Simulation summary

Ag2HgSiS4 in Pmn21 / MS0 / onset of strong absorption (10 per μm): 2.436 eV / reflectance at 589 nm: 23.75 % / refractive index at 589 nm: 2.881 / extinction coefficient at 589 nm: 0.228 / refractive index at 193 nm: 2.176 / extinction coefficient at 193 nm: 1.471
Co2PdAl3 in P4/mmm, (110) surface, 4.0 Å film / r²SCAN+rVV10 / net magnetic moment: 0.41 μB per atom
Au1 Ni2 Sb2 Sn2(0001) surface in R-3m, No. 166, 8.8 Å slab / DFT-r2SCAN / mean distance to the nearest neighbour: 2.660 Å / distance between the film's outermost nuclei: 7.072 Å / shortest distance between two atoms: 2.637 Å
Pt1 S10 Sn4 in P-3m1, No. 164, Sb replacing S (Sb(S)) (site 3 of 5), site fraction 1/30 / r²SCAN+D3(BJ) / substitution energy: 2.48 eV
As1 Ga8 Sb7 in Amm2, No. 38, neutral As-on-Sb antisite defect (As(Sb)) (site 3 of 4), supercell of 32 atoms / DFT-PBEsol / calculated gap between filled and empty levels: 0.000 eV
B2 SmRh / DFT-r2SCAN / net magnetic moment: 2.68 μB per atom
Al2 N1 P1(11-20) surface in R3m, No. 160, 5.2 Å slab / DFT-HSE06 / electron affinity: 4.02 eV
Hf1 Si1 W1 in Pnma, No. 62, Li replacing W (Li(W)), site fraction 1/8 / DFT-HSE06 / density of states within about 0.4 eV of the Fermi level: 0.285 states/eV per atom
Ag2Cu3Al8 in Cmmm, (110) surface, 20.5 Å film / DFT-HSE06 (remark: doubtful) / work function: 4.41 eV
Br4 Cl2 Ru1 Tl2(110) surface in C2/m, No. 12, 11.3 Å slab / DFT-HSE06 (remark: doubtful: this k-mesh is coarse for a metal) / ionization potential: 6.77 eV
Ti2PS2 in R-3m, sheet, 3 layers / HSE06+D3(BJ) / density of states within about 0.2 eV of the Fermi level: 0.380 states/eV per atom
Ag1 Hg2 In1 S4 in I-42m, No. 121 / DFT-r2SCAN / lattice constant a: 5.912 Å / lattice constant c: 11.59 Å
Mg2SiO4 in Fddd, (010) surface, 9.3 Å film / DFT-r2SCAN / ionization potential: 7.68 eV
AgCu4In in F-43m, neutral In-on-Cu antisite, 24-atom cell / BLYP / density of states within about 0.4 eV of the Fermi level: 0.330 states/eV per atom
Sc3 Zr1 in P-6m2, No. 187 / DFT (LDA) / density of states within about 0.2 eV of the Fermi level: 1.926 states/eV per atom / mean Fermi velocity: 1.982 10⁵ m/s
Bi1 Ni1 Te1 in P3m1, No. 156 / DFT-PBEsol / density of states within about 0.2 eV of the Fermi level: 0.415 states/eV per atom / mean Fermi velocity: 7.557 10⁵ m/s
Li2MnSnSe4 in I-4, Cr substituting for Mn, 1 in 4 / DFT-PBEsol (remark: doubtful) / calculated widest gap near the Fermi level: 0.276 eV [experiment: undoped Li2MnSnSe4 (orthorhombic): band gap = 2.03 eV]
NbW6Mo in P4/mmm, neutral W vacancy (site 2 of 3), 32-atom cell / DFT-PBEsol / density of states within about 0.4 eV of the Fermi level: 0.520 states/eV per atom
Ir2 Ni1 O6(001) surface in P4_2/mnm, No. 136, 13.9 Å slab / HISS (remark: doubtful) / calculated band gap: 0.64 eV
Ge1 V5(010) surface in Cmmm, No. 65, 18.4 Å slab / DFT-HSE06 (remark: doubtful: it includes the strain energy of another functional's geometry) / surface energy: 3.25 J/m²
Co3 Cu1 in Pmmn, No. 59 / DFT-r2SCAN / formation energy: 0.07 eV per atom
As1 F1 La1 Rh1 in P4/nmm, No. 129 / HSE12s / density of states within about 0.2 eV of the Fermi level: 0.243 states/eV per atom
As2 In5 N2 P1(11-20) surface in R3m, No. 160, 5.9 Å slab / r²SCAN+SOC (remark: doubtful: it includes the strain energy of another functional's geometry) / surface energy: 0.58 J/m²
Heusler VRu2Ga / DFT (LDA) / density of states within about 0.4 eV of the Fermi level: 0.362 states/eV per atom
BaAg2TiF8 in P2/m, V substituting for Ti, 1 in 4 / DFT-r2SCAN / lattice constant a: 4.519 Å / lattice constant b: 7.600 Å / lattice constant c: 5.502 Å / mean distance from the doped site to its 6 nearest neighbours: 1.858 Å / change in volume per atom: -0.315 %
Co3 Cr2 Ir3 in Fmmm, No. 69 / r²SCAN+rVV10 (remark: doubtful: the cell and its end members may not have kept one structure) / energy of mixing from CrIr3 and CrCo3 in the Pm-3m structure: -100.7 meV/atom
Ge1 Ni1 Rh2(110) surface in Fm-3m, No. 225, 8.3 Å slab / vdW-DF-C09 / net magnetic moment: 0.30 μB per atom
Cd1 S7 Se1 Zn7 in Pm, No. 6, neutral H interstitial (H(i)), supercell of 32 atoms / DFT-HSE06 / calculated widest gap near the Fermi level: 2.032 eV / calculated gap between filled and empty levels: 0.000 eV
Cu2 Hf1 S3 in P2_1/m, No. 11 / DFT-PBEsol / hole mass (harmonic mean over directions): 0.469 m_e / median energy of the optical transitions: 3.506 eV
In5NP4 in R3m, (11-20) surface, 4.0 Å film / DFT-PBEsol / ionization potential: 5.48 eV
As1 Nb8 P7 in Amm2, No. 38, neutral Nb self-interstitial (Nb(i)), supercell of 32 atoms / DFT-r2SCAN / density of states within about 0.4 eV of the Fermi level: 0.332 states/eV per atom
Ti2AlC MAX phase, Ru replacing Ti (Ru(Ti)), site fraction 1/16 / DFT-r2SCAN / density of states within about 0.4 eV of the Fermi level: 0.428 states/eV per atom